Computed values

[r2SCAN] rhombohedral GeCr2SiTe6 (R3): direction-averaged hole mass mh (harmonic mean) = 0.524 m₀, maximum local spin moment = 2.999 Bohr magnetons
[optB88-vdW] monoclinic Ge2Sb4SeTe7 (Cm) (remark: doubtful: the gap is so narrow that the bands may be inverted): direction-averaged hole mass mh (harmonic mean) = 0.155 m₀
[PBEsol] trigonal Ca6As3Br2Cl (P31m) (remark: doubtful): direction-averaged hole mass mh (harmonic mean) = 1.004 m₀
[r2SCAN] orthorhombic Zn2Hg3Te5 (Imm2) (remark: doubtful: the gap is so narrow that the bands may be inverted): direction-averaged hole mass mh (harmonic mean) = 0.062 m₀
[PBE+D3(BJ)] monoclinic PtSnSSe3 (Pm), two-dimensional crystal, layer count 2: direction-averaged hole mass mh (harmonic mean) = 0.406 m₀
[PBE] Al3InGaAs5 (Pm): direction-averaged hole mass mh (harmonic mean) = 0.171 m₀
[vdW-DF2] Li9Bi2Sb (Immm): direction-averaged hole mass mh (harmonic mean) = 0.260 m₀, highest zone-center phonon frequency of the computed cell = 364.6 1/cm, mixing energy relative to Li3Bi and Li3Sb in the Fm-3m structure = 1.171 meV/atom
[PBEsol] orthorhombic Al4BAs5 (Imm2): direction-averaged hole mass mh (harmonic mean) = 0.213 m₀
[PBE] triclinic Ga4Al2P3As3 (P1): direction-averaged hole mass mh (harmonic mean) = 0.172 m₀
[PBEsol] rhombohedral AlIn3O6 (R3) (remark: doubtful): direction-averaged hole mass mh (harmonic mean) = 2.471 m₀
[PBEsol] Ta2O5 (Pbam) (remark: doubtful): direction-averaged hole mass mh (harmonic mean) = 5.186 m₀
[LDA] cubic CdZn3O4 (P-43m) (remark: doubtful: the gap is so narrow that the bands may be inverted): direction-averaged hole mass mh (harmonic mean) = 0.154 m₀